Q: What does r2SCAN + SOC + Boltzmann transport with a constant mean free path give for CaCu4In (F-43m) (relaxed using the r2SCAN functional) (remark: not checked against measurements)?
A: The orbital magnetoresistance with the field perpendicular to the current (three-axis average, field × mean free path = 100 T nm) is 1.0 %, the orbital magnetoresistance with the field perpendicular to the current (three-axis average, field × mean free path = 1000 T nm) is 31 %, the orbital Δρ∥/ρ0 averaged over three axes at Bℓ = 100 T·nm is 0.57 % and the orbital Δρ∥/ρ0 averaged over three axes at Bℓ = 1000 T·nm is 13 %.

Q: What does r2SCAN-D4//ωB97X-D3(BJ) give for the homogeneous gas reaction in which PtF6 and BH3 swap ligands to yield PtHF5 and BH2F (remark: not checked against measurements; a species has a lower, rearranged form; strong spin-orbit coupling is left out)?
A: The molar reaction enthalpy ΔrH at T = 298 K is -224.0 kJ/mol.

Q: What does vdW-DF2 give for (3-aminopropyl)triethoxysilane adsorbed on W(110), with half a layer of O in threefold hollows (2×1) (non-dissociative adsorption, θ = 0.59 nm⁻²) (remark: not checked against measurements)?
A: The ΔE_ads (negative means binding) is -1.70 eV.

Task: estimate the scalar-relativistic r2SCAN result for an isolated pair of neutral Ar and W atoms (lowest electronic state found).
Answer: HOMO energy at 2.2 Å -3.16 eV, HOMO energy at 2.4 Å -3.43 eV, HOMO energy at 2.6 Å -3.68 eV, HOMO energy at 2.8 Å -3.87 eV, HOMO energy at 3 Å -4.01 eV and HOMO energy at 3.25 Å -4.13 eV